{"compound": "NaCaCr2O6", "space_group": "Pc, no. 7", "method": "r2SCAN+U", "magnetic moment [μ_B/atom]": 0.00}
{"compound": "VOF3", "space_group": "P2_1/c, no. 14", "method": "r2SCAN+rVV10", "magnetic moment [μ_B/atom]": 0.00}
{"compound": "La2TcO5", "space_group": "C2/c", "method": "r2SCAN", "magnetic moment [μ_B/atom]": 0.00}
{"compound": "Na2AgCd2O2F3", "space_group": "P4/nmm, no. 129", "method": "r2SCAN", "magnetic moment [μ_B/atom]": 0.00}
{"compound": "Cs2MnF6", "space_group": "Fm-3m, no. 225", "method": "PBE", "magnetic moment [μ_B/atom]": 0.33}
{"compound": "Ba2HfZrO6", "space_group": "Fm-3m, no. 225", "method": "PBE", "magnetic moment [μ_B/atom]": 0.00}
{"compound": "Y4NiAs", "space_group": "P2_1/m, no. 11", "method": "r2SCAN", "magnetic moment [μ_B/atom]": 0.24}
{"compound": "Ba3SiO4Te", "space_group": "P3m1, no. 156", "method": "PBE", "magnetic moment [μ_B/atom]": 0.00}
{"compound": "SiC", "space_group": "R-3m, no. 166", "method": "PBE", "magnetic moment [μ_B/atom]": 0.00}
{"compound": "MgCr5SeS7", "space_group": "R3m", "method": "r2SCAN", "magnetic moment [μ_B/atom]": 1.14}
{"compound": "Tl3AgSe2", "space_group": "P2_1/c, no. 14", "method": "r2SCAN+rVV10", "magnetic moment [μ_B/atom]": 0.00}
{"compound": "BaP2", "space_group": "C2/c", "method": "r2SCAN+rVV10", "magnetic moment [μ_B/atom]": 0.00}
{"compound": "Ca2Rh5B2", "space_group": "Pbam", "method": "PBE", "magnetic moment [μ_B/atom]": 0.00}
{"compound": "FeBr3", "space_group": "R-3, no. 148", "method": "r2SCAN+U", "magnetic moment [μ_B/atom]": 0.00}
{"compound": "Ca2ReTcO6", "space_group": "P-1, no. 2", "method": "r2SCAN", "magnetic moment [μ_B/atom]": 0.00}
{"compound": "SrIr2", "space_group": "P6_3/mmc, no. 194", "method": "r2SCAN", "magnetic moment [μ_B/atom]": 0.00}
{"compound": "MnRh2S4", "space_group": "Fd-3m, no. 227", "method": "r2SCAN+rVV10", "magnetic moment [μ_B/atom]": 0.00}
{"compound": "Hf5GaSb2", "space_group": "I4/mcm", "method": "PBE", "magnetic moment [μ_B/atom]": 0.00}
{"compound": "CuMo2Te2I", "space_group": "P-6m2, no. 187", "method": "r2SCAN", "magnetic moment [μ_B/atom]": 0.00}
{"compound": "K2NaInSb2", "space_group": "Ibam, no. 72", "method": "PBE", "magnetic moment [μ_B/atom]": 0.00}
{"compound": "NaCuS", "space_group": "Cmcm, no. 63", "method": "r2SCAN+rVV10", "magnetic moment [μ_B/atom]": 0.00}
{"compound": "RbCuC2", "space_group": "P6_3/mmc, no. 194", "method": "HSE06", "magnetic moment [μ_B/atom]": 0.00}
{"compound": "AgBiO3", "space_group": "R-3", "method": "PBE", "magnetic moment [μ_B/atom]": 0.00}
{"compound": "AuSc2F8", "space_group": "C2/m, no. 12", "method": "r2SCAN+rVV10", "magnetic moment [μ_B/atom]": 0.00}